r2SCAN+D3(BJ) run on InAl2Si3C3N3 [P31m] (remark: doubtful: it includes the strain energy of another functional's geometry) finished: mixing energy relative to AlSiCN and InSiCN in the P3m1 structure = -14.89 meV/atom